Computed values

rev-vdW-DF2 gives CH4 on Ru/Si-terminated RuSi(110) (CsCl prototype) an intra-adsorbate C–H bond length of 1.10 angstrom.
rev-vdW-DF2 gives Al(CH3CH(CH2)CH3)3 adsorbed on Al/Co-terminated CoAl(110) precovered with 3.8 CO per nm² (1.6 nm² cell) (remark: an adsorbed state may be short-lived; it may split as it lands) an intra-adsorbate C–H bond length of 1.17 angstrom.
rev-vdW-DF2 predicts that Ru(C2H5)(CO)/Ru(10-11) has an intra-adsorbate C–H bond length of 1.20 angstrom and an intra-adsorbate C–O bond length of 1.25 angstrom.
rev-vdW-DF2 predicts that SiBr3CH3/C49-TiSi2(021) (Si-terminated, a < c < b) has an intra-adsorbate C–H bond length of 1.10 angstrom, an intra-adsorbate C–Si bond length of 1.85 angstrom and a longest Si-Br bond length in the adsorbate of 2.24 angstrom.